| Crystal | System | Method | Remark | Result |
|---|---|---|---|---|
| near-interface O vacancy in SiO2/Si(110) | z = 2.6 Å into a-SiO2 (z = 0 at interface 2), bonding neighbors: 2 Si | HSE06 | one site in one model; one charge is only metastable; the carrier is trapped on other atoms nearby; its rebonding leaves an atom further out short of a bond; this method missed its lab check; includes rebonding | vertical transition level relative to the Si valence band maximum, q = +1 → 0 1.25 eV; Franck-Condon shift in the final state of the +1 → 0 charge transition 2.31 eV; mass-weighted distortion ΔQ (+1/0) 16.2 amu^½ Å |
| interstitial H near the interface of HfSiO4 on Si(001) | 0.2 Å into the amorphous HfSiO4 from interface 2, the lower (001) face of Si against HfSiO4, bonded to 2 Si at charge +1, bonded to 1 Si at charge -1 | HSE06 | one site in one model; this method missed its lab check; includes rebonding | vertical transition level relative to the Si valence band maximum, q = 0 → -1 1.15 eV; Franck-Condon shift in the final state of the 0 → -1 charge transition 0.44 eV; vertical transition level relative to the Si valence band maximum, q = -1 → 0 0.16 eV; Franck-Condon shift in the final state of the -1 → 0 charge transition 0.55 eV; mass-weighted distortion ΔQ (0/-1) 3.3 amu^½ Å |
| V_Si near the Si3N4/Si(111) interface | 4.6 Å from interface 1 into the Si, bonded to 4 Si atoms | HSE06 | one site in one model; one charge is only metastable; a nearby site is lower; a lower state of another sort isn't counted; this method missed its lab check | vertical transition level relative to the Si valence band maximum, q = +2 → +1 -0.18 eV; Franck-Condon shift in the final state of the +2 → +1 charge transition 0.15 eV; mass-weighted distortion ΔQ (+2/+1) 1.8 amu^½ Å |
| O vacancy near the interface of ZrO2/SiO2 on Si(001) | 2.7 Å inside a-SiO2, from interface 3, the second interface of SiO2 with ZrO2, site with 1 Si + 1 Zr neighbours | HSE06 | one site in one model; this method missed its lab check | vertical transition level relative to the Si valence band maximum, q = +1 → 0 1.58 eV; Franck-Condon shift in the final state of the +1 → 0 charge transition 1.16 eV; mass-weighted distortion ΔQ (+1/0) 6.7 amu^½ Å |